Simulation summary

| crystal | space group | theory | result |
|---|---|---|---|
| Ra2CdO2Cl2 | C2/m | r²SCAN+rVV10 | average partial charge on radium by Bader partitioning 1.60 e; average partial charge on cadmium by Bader partitioning 1.11 e; average partial charge on oxygen by Bader partitioning -1.33 e; average partial charge on chlorine by Bader partitioning -0.83 e |
| SrTbAuTe3 | Cmcm | r²SCAN+rVV10 | average partial charge on strontium by Bader partitioning 1.49 e; average partial charge on terbium by Bader partitioning 1.77 e; average partial charge on gold by Bader partitioning -0.46 e; average partial charge on tellurium by Bader partitioning -0.94 e |
| La2NiPd | Amm2 | r²SCAN | average partial charge on lanthanum by Bader partitioning 1.26 e; average partial charge on nickel by Bader partitioning -1.14 e; average partial charge on palladium by Bader partitioning -1.39 e |
| C8H6N4O8 | P21/c | r²SCAN+rVV10 | average partial charge on carbon by Bader partitioning 0.38 e; average partial charge on hydrogen by Bader partitioning 0.13 e; average partial charge on oxygen by Bader partitioning -0.57 e; average partial charge on nitrogen by Bader partitioning 0.17 e |
| Cs2SiSe4 | C2/m | r²SCAN+rVV10 | average partial charge on cesium by Bader partitioning 0.81 e; average partial charge on silicon by Bader partitioning 2.25 e; average partial charge on selenium by Bader partitioning -0.97 e |
| SrMn2Sb2 | P-3m1 | r²SCAN+rVV10 | average partial charge on strontium by Bader partitioning 1.42 e; average partial charge on manganese by Bader partitioning 0.73 e; average partial charge on antimony by Bader partitioning -1.44 e |
| LaFeRhGe2 | I-4m2 | r²SCAN | average partial charge on lanthanum by Bader partitioning 1.54 e; average partial charge on iron by Bader partitioning 0.33 e; average partial charge on rhodium by Bader partitioning -0.79 e; average partial charge on germanium by Bader partitioning -0.54 e |
| LiEuTiO4 | Pbcm | r²SCAN | average partial charge on lithium by Bader partitioning 0.90 e; average partial charge on europium by Bader partitioning 2.06 e; average partial charge on titanium by Bader partitioning 2.31 e; average partial charge on oxygen by Bader partitioning -1.32 e |
| ZnIn2Te4 (zinc indium telluride) | P-42m | r²SCAN+rVV10 | average partial charge on zinc by Bader partitioning 0.57 e; average partial charge on indium by Bader partitioning 0.81 e; average partial charge on tellurium by Bader partitioning -0.55 e |
| Fe6Ga2Al | C2/m | r²SCAN | average partial charge on iron by Bader partitioning -0.20 e; average partial charge on gallium by Bader partitioning -0.10 e; average partial charge on aluminum by Bader partitioning 1.39 e |
| Rb3CaMn2Br9 | P-3m1 | r²SCAN+U+rVV10 | average partial charge on rubidium by Bader partitioning 0.88 e; average partial charge on calcium by Bader partitioning 1.54 e; average partial charge on manganese by Bader partitioning 1.38 e; average partial charge on bromine by Bader partitioning -0.77 e |
| BeGeSb2 | I-42d | r²SCAN+rVV10 | average partial charge on beryllium by Bader partitioning 1.46 e; average partial charge on germanium by Bader partitioning -0.04 e; average partial charge on antimony by Bader partitioning -0.71 e |
| KScSiSe4 | P21/m | r²SCAN+rVV10 | average partial charge on potassium by Bader partitioning 0.84 e; average partial charge on scandium by Bader partitioning 1.82 e; average partial charge on silicon by Bader partitioning 2.30 e; average partial charge on selenium by Bader partitioning -1.24 e |
| Mg2CuN | Cmcm | r²SCAN | average partial charge on magnesium by Bader partitioning 1.65 e; average partial charge on copper by Bader partitioning -0.88 e; average partial charge on nitrogen by Bader partitioning -2.42 e |
| LaMg2GeN | Cmcm | r²SCAN | average partial charge on lanthanum by Bader partitioning 1.73 e; average partial charge on magnesium by Bader partitioning 1.58 e; average partial charge on germanium by Bader partitioning -2.80 e; average partial charge on nitrogen by Bader partitioning -2.11 e |
| Cu2C5NH4SBr | Pc | r²SCAN | average partial charge on nitrogen by Bader partitioning -1.32 e; average partial charge on hydrogen by Bader partitioning 0.08 e; average partial charge on copper by Bader partitioning 0.54 e; average partial charge on carbon by Bader partitioning 0.17 e; average partial charge on sulfur by Bader partitioning -0.38 e; average partial charge on bromine by Bader partitioning -0.58 e |
| AuCu3-type ScGa3 | - | r²SCAN | average partial charge on scandium by Bader partitioning 1.40 e; average partial charge on gallium by Bader partitioning -0.47 e |
| NbVMn4 | F-43m | r²SCAN | average partial charge on niobium by Bader partitioning 0.72 e; average partial charge on vanadium by Bader partitioning 0.77 e; average partial charge on manganese by Bader partitioning -0.37 e |
| Y3AuZn8 | R3m | r²SCAN | average partial charge on yttrium by Bader partitioning 1.52 e; average partial charge on gold by Bader partitioning -0.97 e; average partial charge on zinc by Bader partitioning -0.45 e |
| CuAg2Au6 | C2/m | r²SCAN | average partial charge on copper by Bader partitioning 0.43 e; average partial charge on silver by Bader partitioning 0.24 e; average partial charge on gold by Bader partitioning -0.15 e |
| Na3Mg2NpS6 | C2/m | r²SCAN | average partial charge on sodium by Bader partitioning 0.86 e; average partial charge on magnesium by Bader partitioning 1.71 e; average partial charge on neptunium by Bader partitioning 2.07 e; average partial charge on sulfur by Bader partitioning -1.35 e |
| V2O5 (vanadia) | Cmcm | r²SCAN+rVV10 | average partial charge on vanadium by Bader partitioning 2.29 e; average partial charge on oxygen by Bader partitioning -0.92 e |
| ordered W0.5Mo0.5SeS | P-3m1 | r²SCAN+rVV10 | average partial charge on tungsten by Bader partitioning 1.48 e; average partial charge on molybdenum by Bader partitioning 1.03 e; average partial charge on selenium by Bader partitioning -0.51 e; average partial charge on sulfur by Bader partitioning -0.74 e |
| BaPd2InGa | P4/nmm | r²SCAN | average partial charge on barium by Bader partitioning 1.27 e; average partial charge on palladium by Bader partitioning -0.87 e; average partial charge on indium by Bader partitioning 0.25 e; average partial charge on gallium by Bader partitioning 0.21 e |